DFT results

Ba3Pd4As4 (space group Pmmm) was studied in r²SCAN (remark: metallic, and in good metals electrons carry most of the heat), where its ratio of bulk modulus to shear modulus equals 2.25, its longitudinal elastic wave velocity (v_l) equals 4.02 km/s, its transverse acoustic velocity equals 2.12 km/s, its Debye-averaged speed of sound equals 2.37 km/s, its Debye temperature equals 247 K and its minimal lattice thermal conductivity (k_min) equals 0.56 W m-1 K-1.

Within r²SCAN, Ir3Rh (space group Cmmm) is found to have a Drude plasma frequency of 9.70 eV, an rms electron group velocity at E_F of 7.16 ×10⁵ m/s, a product of electrical resistivity ρ and carrier mean free path λ of 3.93 ×10⁻¹⁶ Ω m², a minimum plasma frequency of 9.54 eV, a maximum plasma frequency of 9.95 eV and a figure of merit ρλ along the optimal transport axis of 3.71 ×10⁻¹⁶ Ω m².

Within r2SCAN+rVV10, BiPd4Ba2Sb3 (space group P-4m2) is found to have an absorption cross section per unit volume of a small sphere in water from 400 to 700 nm of 27 μm²/μm³ and an absorption cross section per unit volume of a small sphere in water from 700 to 1350 nm of 7.2 μm²/μm³.

Within r²SCAN, InAuTi4 (space group Cmmm) is found to have a main component V_zz of the EFG tensor at In of -14.3 ×10²¹ V/m², an EFG asymmetry parameter η at the In site of 0.03, an In NQCC (absolute value) of 266 MHz and a highest nuclear quadrupole resonance frequency of indium of 44.4 MHz.

NiFe3Si (space group P213) was studied in r²SCAN, where its average Bader volume of Fe equals 11.2 Å³, its average Bader volume of Ni equals 11.9 Å³ and its average Bader volume of Si equals 12.2 Å³.

KCuC2O6 (space group R-3) was studied in r²SCAN, where its total magnetic moment per atom equals 0.20 μ_B/atom.

Within r²SCAN, Au6CuMg5 (space group Immm) is found to have an electronic density of states N(E_F) with SO coupling of 0.27 per eV per atom.

Within r2SCAN+rVV10, AuGe2Te2 (space group C2/c) is found to have an average imaginary part of the interband relative permittivity (800–2500 nm) of 24.